DFT results

## Ta₂Ir₂InSb (space group I-42d, #122)
r2SCAN meta-GGA results
highest phonon frequency: 228 cm-1
highest longitudinal phonon frequency at gamma: 228 cm-1
mean phonon frequency: 151 cm-1
Debye temperature of the mean phonon frequency: 290 K
widest phonon gap: 7 cm-1
zero point energy: 28.2 meV/atom

## RbCaAs (space group P4/nmm, #129), CB electrons
HSE06 with spin–orbit coupling results
highest power factor over relaxation time (300 K): 2.0 ×10¹⁰ W/(m K² s)
highest power factor over relaxation time (600 K): 5.5 ×10¹⁰ W/(m K² s)
highest power factor over relaxation time (900 K): 13 ×10¹⁰ W/(m K² s)

## In₂HfTeO₈ (space group Cmmm, #65)
r2SCAN meta-GGA results
remark: without LO-TO splitting
highest zone-center phonon frequency: 772 cm-1

## K₅Na(S₂O₆)₂Cl₂ (space group P4/mnc, #128)
r2SCAN meta-GGA results
formation energy: -1.85 eV/atom

## MgZn₃F₈ (space group Cm, #8), CB electrons
r2SCAN with spin–orbit coupling results
Seebeck coefficient at 600 K (doping 1e+18 per cm³): -501 μV/K
Seebeck coefficient at 600 K (doping 1e+19 per cm³): -305 μV/K
Seebeck coefficient at 600 K (doping 1e+20 per cm³): -129 μV/K

## ZnBeSe₂ (space group Cm, #8), CB electrons
HSE06 with spin–orbit coupling results
Seebeck coefficient at 600 K (doping 1e+18 per cm³): -570 μV/K
Seebeck coefficient at 600 K (doping 1e+19 per cm³): -374 μV/K
Seebeck coefficient at 600 K (doping 1e+20 per cm³): -194 μV/K
Seebeck coefficient at 600 K (doping 1e+21 per cm³): -60 μV/K

## Sc₃TaO₇ (space group C222₁, #20)
r2SCAN meta-GGA results
energy above hull: 95 meV/atom
cohesive energy: 7.19 eV/atom
density: 5.55 g/cm³
formation energy with spin-orbit coupling: -3.557 eV/atom

## CaCO3-IIIb (space group P-1), holes
r2SCAN with spin–orbit coupling results
Seebeck coefficient at 600 K (doping 1e+18 per cm³): 760 μV/K
Seebeck coefficient at 600 K (doping 1e+19 per cm³): 562 μV/K
Seebeck coefficient at 600 K (doping 1e+20 per cm³): 364 μV/K
Seebeck coefficient at 600 K (doping 1e+21 per cm³): 168 μV/K

## CsLuCdTe₃ (space group Cmcm, #63)
r2SCAN+rVV10 results
calculated least direct gap: 1.87 eV
calculated band gap with spin-orbit coupling: 1.57 eV

## Sm4N2S3 (space group C2/m), electrons
HSE06 hybrid DFT results
Seebeck coefficient at 900 K (doping 1e+18 per cm³): -670 μV/K
Seebeck coefficient at 900 K (doping 1e+19 per cm³): -472 μV/K
Seebeck coefficient at 900 K (doping 1e+20 per cm³): -273 μV/K
Seebeck coefficient at 900 K (doping 1e+21 per cm³): -79 μV/K

## Zr₅SiSb₃ (space group P6₃/mcm, #193)
r2SCAN meta-GGA results
plasma energy: 2.6 eV
root mean square Fermi speed: 0.35 ×10⁶ m/s
coupling weighted logarithmic mean phonon energy: 17 meV
coupling weighted root mean square phonon energy: 20 meV
lambda times mean square phonon energy: 140 meV²
phonon energy below which half of lambda lies: 17 meV

## rhombohedral lithium metaniobate (space group R3c, #161)
r2SCAN meta-GGA results
remark: signs depend on the cell's orientation
second-harmonic coefficient (d33): -23.4 pm/V
second-harmonic coefficient (d31): -6.72 pm/V
second-harmonic coefficient (d22): -0.76 pm/V

## beta-beryllium monoxide
r2SCAN meta-GGA results
isochoric specific heat at 298 K: 1.02 J/(g K)

## orthorhombic disilver sulfate, holes
HSE06 with spin–orbit coupling results
highest power factor over relaxation time (300 K): 19 ×10¹⁰ W/(m K² s)
highest power factor over relaxation time (600 K): 34 ×10¹⁰ W/(m K² s)
highest power factor over relaxation time (900 K): 39 ×10¹⁰ W/(m K² s)

## VBO4 (space group I-4)
r2SCAN meta-GGA results
refractive indices for light polarised (across c): 1.847
refractive indices for light polarised (along c): 1.858

## CuAu-I GaAlAs₂
r2SCAN meta-GGA results
mean static permittivity: 11.7
mean polar phonon: 40 meV
mean phonon: 26 meV